- indium gallium phosphide (In2GaP3) (No. 44): LDA longest P bond length in the first coordination shell 2.526 Å
- ordered AlP0.25As0.5Sb0.25 (No. 6), ε_biax = -0.75% in the (010) plane: PBEsol longest P bond length in the first coordination shell 2.404 Å, perpendicular strain ε⊥ along the (010) normal 0.533 %
- tantalum tungsten molybdenum phosphide (TaWMo4P6) (No. 25), ε_biax = +0.8% in the (010) plane: PBEsol longest P bond length in the first coordination shell 2.496 Å, perpendicular strain ε⊥ along the (010) normal -0.522 %
- InGaPAs (Pmm2): PBE longest P bond length in the first coordination shell 2.572 Å
- GaAl2PAs2 (No. 8), ε_biax = -2.25% in the (001) plane: PBEsol longest P bond length in the first coordination shell 2.363 Å, perpendicular strain ε⊥ along the (001) normal 1.832 %
- BiPO4 (Cmcm): PBEsol longest P bond length in the first coordination shell 1.560 Å
- palladium zinc phosphide (PdZnP4) (No. 7), -3% uniaxial deformation along [001]: PBEsol longest P bond length in the first coordination shell 2.408 Å, average lateral strain 0.793 %
- BaPSe3 (No. 14), -0.8% uniaxial deformation along [001]: PBE longest P bond length in the first coordination shell 2.274 Å, average lateral strain 0.296 %
- K2MnPI (No. 46), ε_biax = +2% in the (100) plane: PBE (remark: not the ground state) longest P bond length in the first coordination shell 2.370 Å, perpendicular strain ε⊥ along the (100) normal -1.212 %
- Na4TiP2O9 (No. 67), +1% uniaxial deformation along [001]: PBEsol longest P bond length in the first coordination shell 1.577 Å, average lateral strain -0.225 %
- Ca3PSb (No. 25): PBEsol longest P bond length in the first coordination shell 2.907 Å
- ordered GaP0.5As0.5 (No. 6), ε_biax = -1.2% in the (010) plane: LDA longest P bond length in the first coordination shell 2.361 Å, perpendicular strain ε⊥ along the (010) normal 0.706 %
- Cu2SnP2Cl2 (Fmm2): PBE+D3(BJ) longest P bond length in the first coordination shell 2.245 Å
- In5Al2PAs6 (No. 44): PBEsol longest P bond length in the first coordination shell 2.557 Å
- Nb4AsP3 (Pmm2), +0.75% uniaxial strain along [010]: PBEsol longest P bond length in the first coordination shell 2.541 Å, average lateral strain -0.250 %
- InSbPAs (Pmm2), +0.75% biaxial strain in the (010) plane: PBEsol longest P bond length in the first coordination shell 3.054 Å, perpendicular strain ε⊥ along the (010) normal -0.350 %